crystal; case; method; remark; result
non-crystalline Al2O3; reaction Al-O + CH3OH → Al-OCH3 + H-O of one molecule with one Al-O bond, single 2.08 Å bond picked for low TS energy, attacked Al 5-fold coordinated by O, leaving O 3-fold coordinated by Al with its other bonds at 88° and 125° to this one; rev-vdW-DF2 on r2SCAN+rVV10 geometries; "barely checked against measurements; a learned potential made the glass; other bonds change too; probably about 0.2 eV too low, to judge by coupled cluster on molecules; the search is unsure in glasses with a metal; the attacked bond doesn't fully break; a higher saddle may lie on the way"; transition-state energy relative to the gas-phase molecule and pristine glass 1.40 eV
methylated amorphous SiO2 (a model of SiOCH), with 2.8 Si-CH3 and 1.4 OH per nm²; "reaction O-H* + RuCpEt(CO)2 → O-RuEt(CO)2* + CpH (RuCpEt(CO)2 = dicarbonyl(cyclopentadienyl)(ethyl)ruthenium) at a full inhibitor layer of (dimethylamino)trimethylsilane (bound by SiMe3(NMe2) + H* → SiC3H9* + C2H7N; 0.7 per nm²), 1.45 nm² cell"; r2SCAN+rVV10; "not checked against measurements; one patch of a glass that a learned potential made; the slab may have a lower form"; "transition-state energy relative to the separated reactants 1.06 eV; E_TS − E_IS, with the adsorbed state as initial state (IS) 1.69 eV; shift of the transition-state energy by the inhibitor, inhibited less uninhibited surface, each at its best site 0.54 eV; ΔE, separated reactants → adsorbed products 0.67 eV; overall energy change of reaction from isolated reactants to isolated products 1.63 eV"
β-Si3N4(0001) slab carrying 6.0 OH and 6.0 NH surface groups per nm²; "reaction O-[C4H12NSi]* + Hf(NMe2)4 → O-Hf(NMe2)3* + [C4H12NSi]NMe2 (Hf(NMe2)4 = tetrakis(dimethylamido)hafnium) at a full inhibitor layer of bis(dimethylamino)dimethylsilane (bound by SiMe2(NMe2)2 + H* → SiC4H12N* + C2H7N; 2.0 per nm²), less one molecule per cell,, 1.50 nm² of surface per supercell"; HSE06-D3(BJ)//r2SCAN+rVV10; "not checked against measurements; a structure isn't fully relaxed; from a constrained structure, not a true saddle; the slab has a lower form; the true top may be higher"; "transition-state energy relative to the separated reactants 0.74 eV; E_TS − E_IS, with the adsorbed state as initial state (IS) 1.95 eV"
bare tungsten(110); "reaction Hf(NMe2)4 → Hf(NMe2)3* + NMe2* (Hf(NMe2)4 = tetrakis(dimethylamido)hafnium) at a full inhibitor layer of ethanethiol (bound by EtSH → C2H5S* + ½ H2; 6.1 per nm²), 1.48 nm² of surface per supercell"; optB88-vdW//r2SCAN+rVV10; "not checked against measurements; from a constrained structure, not a true saddle; the inhibitors move aside, over an unknown barrier"; "transition-state energy relative to the separated reactants 3.37 eV; E_TS − E_IS, with the adsorbed state as initial state (IS) 4.07 eV; shift of the transition-state energy by the inhibitor, inhibited less uninhibited surface, each at its best site 6.33 eV"
bare ruthenium(0001); "reaction [C4H10O3P]* + MoCl5 → Cl* + [C4H10O3P]MoCl4* at a full inhibitor layer of butylphosphonic acid (bound by BuPO3H2 → PC4H10O3* + ½ H2; 5.7 per nm²), less one molecule per cell,, 1.57 nm² of surface per supercell"; r2SCAN+rVV10; "not checked against measurements; includes a rearrangement of the surface; the reference layer relaxed to a lower form; the top may be a constrained point on the way into the layer"; transition-state energy relative to the separated reactants -0.93 eV
amorphous HfO2 with 6.7 OH/nm²; "reaction O-[C6H11]* + MoCl5 → O-MoCl4* + [C6H11]Cl at a full inhibitor layer of 3-hexyne (bound by hexyne + H* → C6H11*; 2.5 per nm²), less one molecule per cell,, 1.19 nm² of surface per supercell"; HSE06-D3(BJ)//r2SCAN+rVV10; "not checked against measurements; one patch of a glass that a learned potential made"; "transition-state energy relative to the separated reactants 0.32 eV; E_TS − E_IS, with the adsorbed state as initial state (IS) 2.50 eV; ΔE, separated reactants → adsorbed products -1.57 eV; overall energy change of reaction from isolated reactants to isolated products -1.18 eV"